α-cristobalite SiO2 (101) with silanol number α_OH = 4.9 nm⁻² (single silanols), C atom (in C16H42N4Zr; bonded to 3 H and C; one of 8 alike) of reacted Zr(NEt2)4 (turned into C16H42N4Zr (with H2 from the slab, on O)), θ = 0.61 nm⁻²
functional: r2SCAN on r2SCAN+rVV10 geometries
remark: other products may be lower
Bader charge of C (ground state): 0.00 e
Bader charge of C (with the core hole, counting its charge): -1.12 e
adsorbate's gain of Bader electrons with the core hole (which overstates the charge transfer): 0.07
range of the initial-state C 1s shifts over the like atoms (highest less lowest): 0.50 eV